ZnTe (space group F-43m), Nb on Zn's site by DD-RSH-CAM => distance between Nb and its nearest neighbor Te in the -3 charge state 2.53 Å, Nb displacement from the ideal lattice site, charge state -3 0.94 Å